Simulation summary

When Ni12AlAs3 (P4/mmm) is calculated with MACE-MPA-0 (machine-learned potential), the bulk modulus B<sub>0</sub> is 181 GPa. We ran PET-OMAD-S (machine-learned potential) on In<sub>2</sub>Ti<sub>5</sub>Sb (I4/mmm) and found that its bulk modulus B<sub>0</sub> is 105 GPa. We ran PET-MAD-S 1.6 (machine-learned potential) on Pt<sub>2</sub>Ta (I4/mmm) and found that its bulk modulus B<sub>0</sub> is 228 GPa. When YLaSi<sub>2</sub>O<sub>7</sub> (C2) is calculated with MACE-MPA-0 (machine-learned potential), the bulk modulus B<sub>0</sub> is 121 GPa. When CuPd<sub>3</sub>Fe (C2/m) is calculated with EAM (force field), the bulk modulus B<sub>0</sub> is 170 GPa. When AlTi<sub>3</sub>O (Cmcm) is calculated with PBEsol, the bulk modulus B<sub>0</sub> is 153 GPa. When In<sub>2</sub>Hf (I4<sub>1</sub>/amd) is calculated with SevenNet-l3i5 (machine-learned potential), the bulk modulus B<sub>0</sub> is 85 GPa. When Ta4AlSi (I422) is calculated with PBEsol, the bulk modulus B<sub>0</sub> is 208 GPa. We ran PBEsol on Al<sub>5</sub>CuCo<sub>4</sub> (P4/mmm) and found that its bulk modulus B<sub>0</sub> is 178 GPa. When Cd2Sn2PSb3 (C2) is calculated with SevenNet-0 (machine-learned potential), the bulk modulus B<sub>0</sub> is 38 GPa. We ran PET-OMat-S+D3(BJ) (machine-learned potential) on Au<sub>2</sub>Cs<sub>4</sub>AsP (Amm2) and found that its bulk modulus B<sub>0</sub> is 20 GPa. When Bi<sub>7</sub>SbP<sub>6</sub>Se<sub>2</sub> (Cm) is calculated with PET-OMat-S (machine-learned potential), the bulk modulus B<sub>0</sub> is 39 GPa. We ran PET-MAD-S 1.6 (machine-learned potential) on Au2Ag6Sb (Immm) and found that its bulk modulus B<sub>0</sub> is 92 GPa. When NbRhP (Pnma) is calculated with PBEsol, the bulk modulus B<sub>0</sub> is 257 GPa. We ran AFQMC on cubic AlSb and found that its bulk modulus B<sub>0</sub> is 63 GPa. In experiments on AlSb (F-43m), the bulk modulus is 58.17 GPa. When Ga<sub>2</sub>Ni<sub>4</sub>ZrLa (P-6m2) is calculated with PET-OMat-S (machine-learned potential), the bulk modulus B<sub>0</sub> is 104 GPa. When Y2Pt2In3 (C2/m) is calculated with PBEsol, the bulk modulus B<sub>0</sub> is 102 GPa. We ran PBEsol on Ni<sub>2</sub>LaMgSi<sub>2</sub> (P-3m1) and found that its bulk modulus B<sub>0</sub> is 110 GPa. We ran PET-OMat-S (machine-learned potential) on ScAl3As4S16 (I-4) (remark: doubtful: the cell is unstable against strain in DFT) and found that its bulk modulus B<sub>0</sub> is 16 GPa. When Ga<sub>2</sub>AlInP<sub>3</sub>Sb (Pm) is calculated with MACE-MPA-0+D3(BJ) (machine-learned potential), the bulk modulus B<sub>0</sub> is 75 GPa. When Ga<sub>3</sub>Co<sub>7</sub> (C2/m) is calculated with r2SCAN (remark: doubtful), the bulk modulus B<sub>0</sub> is 184 GPa. We ran PBEsol on Cu<sub>6</sub>Pt (I4/mmm) and found that its bulk modulus B<sub>0</sub> is 179 GPa. When Co2Pt4CuAl (Cm) is calculated with PET-OMat-S (machine-learned potential), the bulk modulus B<sub>0</sub> is 187 GPa. When Ag<sub>2</sub>SrTe<sub>2</sub> (I4/mmm) is calculated with PBEsol, the bulk modulus B<sub>0</sub> is 50 GPa. We ran PBEsol on Ag<sub>2</sub>SrS<sub>2</sub> (I4/mmm) (remark: doubtful: it relaxed to a cell whose proportions differ from the given one's by over 8%) and found that its bulk modulus B<sub>0</sub> is 69 GPa. When Sn<sub>2</sub>ZrHf<sub>3</sub>S<sub>4</sub>Se<sub>8</sub> (Cm) is calculated with MACE-MPA-0+D3(BJ) (machine-learned potential), the bulk modulus B<sub>0</sub> is 28 GPa. When Ga<sub>4</sub>CuAg (P4/mmm) is calculated with MACE-MPA-0 (machine-learned potential), the bulk modulus B<sub>0</sub> is 61 GPa. We ran PBEsol on In<sub>7</sub>P<sub>4</sub>As<sub>3</sub> (Cm) and found that its bulk modulus B<sub>0</sub> is 62 GPa. We ran GFN1-xTB (tight binding) on 3R-WSe<sub>2</sub> (remark: doubtful: it relaxed to a cell whose proportions differ from the given one's by over 8%) and found that its bulk modulus B<sub>0</sub> is 54 GPa. In experiments on WSe2 (P63/mmc), the bulk modulus is 72 GPa. When CrMo<sub>2</sub>WN<sub>4</sub> (P-6m2) is calculated with PBEsol, the bulk modulus B<sub>0</sub> is 377 GPa. When Ru<sub>5</sub>Fe<sub>3</sub>Ir (Imm2) is calculated with PET-OMat-S (machine-learned potential), the bulk modulus B<sub>0</sub> is 202 GPa. We ran PBEsol on Cu<sub>4</sub>RuNb (F-43m) and found that its bulk modulus B<sub>0</sub> is 217 GPa.